Cs20Ag8BiCu2Ta9Te40 [F222]; r2SCAN+rVV10; volume: 39.9 Å³ per atom
Zn2PI [I-42d], (101) surface; G0W0 from r2SCAN, with the vacuum from r2SCAN; G₀W₀ ionisation potential (IP): 6.54 eV; E_vac − E_CBM (G_0W_0): 3.47 eV
Bi3Sb2Te2 [C2/m]; r2SCAN+rVV10; net magnetization: 0.00 Bohr magnetons per atom
BiInO3 (bismuth indate) [Pnma]; DFT (r2SCAN); rigidity modulus: 60 GPa; Young's modulus of elasticity: 159 GPa
PaAlC2 [P3m1]; hybrid DFT (HSE06); calculated smallest direct gap: 1.79 eV; bandgap calculated with spin–orbit coupling (SOC): 1.30 eV
Y4Rh2N [P4/mmm]; DFT (r2SCAN); net magnetization: 0.00 Bohr magnetons per atom
Cs2MnSe2 [Ibam]; r2SCAN+rVV10; largest local moment: 4.19 Bohr magnetons; saturation magnetisation μ_0M_s: 0.00 T; E(lowest non-FM order) − E(FM): -133 meV per magnetic atom
PrNbRu2 [P4/mmm]; DFT (r2SCAN) (remark: 4f moments left out; the magnetic order is undecided); net magnetization: 0.07 Bohr magnetons per atom
RbGaSe3 [C2/m]; r2SCAN+rVV10; volume: 30.8 Å³ per atom
AgCu3I4 [R3m], (11-20) surface; DFT (r2SCAN); surface energy σ: 0.10 J m⁻²
BaAgO2 [Pnma]; DFT (r2SCAN); calculated band gap: 0.10 eV
TlAsO2 [Pbcm]; r2SCAN+rVV10; mass density: 6.96 g/cc; cohesive energy of the solid: 3.88 eV atom⁻¹
Ca2SeS [P63/mmc]; r2SCAN+rVV10; net magnetization: 0.00 Bohr magnetons per atom
sarcopside-type nickel phosphate; r2SCAN+U; bulk elastic modulus: 113 GPa
Yb6Cu22Zn [Immm], interstitial H; DFT (r2SCAN); E_b of one added H atom: 1.10 eV; change in cell volume induced by one extra hydrogen atom: -3.1 Å³; net spin moment change of the simulation cell after inserting one hydrogen atom: 0.00 Bohr magnetons
Y8AgSc7O16(O2)8 [Cm]; hybrid DFT (HSE06); bandgap calculated with spin–orbit coupling (SOC): 1.10 eV
MnTiO4 [Cmmm]; r2SCANh; net magnetization: 0.00 Bohr magnetons per atom
BaPbAl4B4O14 [Amm2]; DFT (r2SCAN); enthalpy of formation: -2.87 eV atom⁻¹
NaYPd6B [F-43m], (100) surface; DFT (r2SCAN); surface energy σ: 1.54 J m⁻²
Hf2N (dihafnium nitride) [Pnnm]; DFT (r2SCAN); bulk elastic modulus: 200 GPa
Ho15Ga29Sb [Cm], (001) surface; RPBE; RPBE ΔE_ads(*H): -0.24 eV
SrLaCdNbO6 [P21]; hybrid DFT (HSE06); net magnetization: 0.00 Bohr magnetons per atom
Y7AmB16 [P6/mmm]; DFT (r2SCAN); mass density: 5.88 g/cc; ΔE vs. competing phases: 51 meV per atom; cohesive energy of the solid: 6.00 eV atom⁻¹; electronic density of states at the Fermi level N(E_F): 0.33 per eV per atom
MgGa2SnN4 [I-42m]; DFT (r2SCAN); mass density: 5.58 g/cc; ΔE vs. competing phases: 43 meV per atom; cohesive energy of the solid: 4.24 eV atom⁻¹